Simulation summary

Crystal  Symmetry  Theory  Mass per unit volume [g cm⁻³]  Average nearest-neighbor distance [Å]  Lattice parameter a [Å]  Lattice parameter b [Å]  Lattice parameter c [Å]  Angle β between the conventional lattice vectors a and c [degrees]
Li$_{6}$SiWO$_{8}$  Pm  DFT (PBE)  3.635  1.797  5.013  6.357  5.470  90.06
TaNbN$_{2}$  Cm  DFT (PBE)  11.46  2.229  10.24  5.782  5.120  120.0